With r2SCAN-L, we obtain for the Ta-V-Mo-Ru compound TaVMoRu [P4mm] a formation energy from the elements of -0.28 eV/atom.
Calculations on ordered Hf₀.₅Zr₀.₅Ag [P4mm] with DFT (PBEsol) yield a formation energy from the elements of -0.15 eV/atom.
Calculations on Ca3AuAl3Si2 [P-62m] with HSE06 hybrid DFT (remark: doubtful: it includes the strain energy of another functional's geometry) yield a formation energy from the elements of -0.56 eV/atom.
With TPSS, we obtain for β-magnesium diphosphate [C2/m] (remark: doubtful: it includes the strain energy of another functional's geometry) a formation energy from the elements of -2.57 eV/atom.
With HSE06 hybrid DFT, we obtain for ordered MgHf₀.₅Ti₀.₅O₃ [R3] a formation energy from the elements of -3.16 eV/atom.
With r2SCAN+D4, we obtain for cesium copper bismuth chloride (CsCu₂BiCl₆) [R-3] a formation energy from the elements of -1.17 eV/atom.
With HSE06+D3(BJ), we obtain for PtZr2S3Se3 [P3m1] a formation energy from the elements of -1.29 eV/atom.
Calculations on Sc2RuPd [P4/mmm] with BEEF-vdW yield a formation energy from the elements of -0.81 eV/atom.
With HSE06 hybrid DFT, we obtain for ordered Sc₂HfAl₀.₅In₀.₅C [I4/mmm] a formation energy from the elements of -0.72 eV/atom.
With r2SCAN+SOC, we obtain for ordered ZrW₀.₅Mo₀.₅ [P4mm] a formation energy from the elements of 0.06 eV/atom.
Calculations on potassium lanthanum oxide (KLaO₂) [P6₃/mmc] with optPBE-vdW yield a formation energy from the elements of -2.90 eV/atom.
Calculations on iron gallium germanide (FeGaGe) [F-43m] with DFT-LDA yield a formation energy from the elements of -0.07 eV/atom.
With r2SCAN+rVV10, we obtain for RuCu [Amm2] a formation energy from the elements of 0.26 eV/atom.
Calculations on the Co-Cu-Al compound CoCuAl₄ [R-3m] with optB86b-vdW yield a formation energy from the elements of -0.27 eV/atom.
Calculations on GaBr₂I [C2/m] with r2SCAN+D3(BJ) yield a formation energy from the elements of -1.02 eV/atom.
With MACE-MPA-0 (machine-learned potential), we obtain for Ir₃Ni₃Ge₂Si [P-62m] a formation energy from the elements of -0.31 eV/atom.
Calculations on the Sc-Zr-Cu compound ScZrCu₂ [P4mm] with r2SCAN meta-GGA yield a formation energy from the elements of -0.12 eV/atom.
Calculations on silver gallium diselenide [R-3m] with MACE-MPA-0 (machine-learned potential) yield a formation energy from the elements of -0.31 eV/atom. Experimentally, AgGaSe2 (I-42d) has a formation enthalpy of -239.4 kJ/mol (298 K, EMF).
Calculations on Ca5MgGe2O2 [Imm2] with MACE-MPA-0 (machine-learned potential) yield a formation energy from the elements of -1.54 eV/atom.
Calculations on TiSnS2Se2 [P-3m1] with r2SCAN+D3(BJ) yield a formation energy from the elements of -0.94 eV/atom.
Calculations on Y4MgAg [P4/mmm] with r2SCAN+SOC yield a formation energy from the elements of -0.12 eV/atom.
Calculations on Hf3ZrZn2N2 [Cm] with HSE06 hybrid DFT yield a formation energy from the elements of -1.01 eV/atom.
Calculations on Mg2Zn4Se3S2Te [P1] with HSE06 hybrid DFT yield a formation energy from the elements of -1.03 eV/atom.
With DFT (PBEsol), we obtain for NiAg [R-3m] a formation energy from the elements of 0.21 eV/atom.